First-principles data

Compound & Case & Theory & Remark & Energy stored in the relaxed damage [eV] \\
\hline
hafnium dioxide & Hf PKA, baddeleyite-type P2_1/c (a < b < c, β = 99°), 7-fold coordinated by O, 192 atoms, T = 0 K, PKA direction [-1 0.71 -0.52], 22° from the direction toward a bonded neighbour, passing 0.8 Å from the O atom 4.9 Å ahead, one run at E_PKA = 32.6 eV & r2SCAN meta-GGA & not checked against measurements & 4.94 \\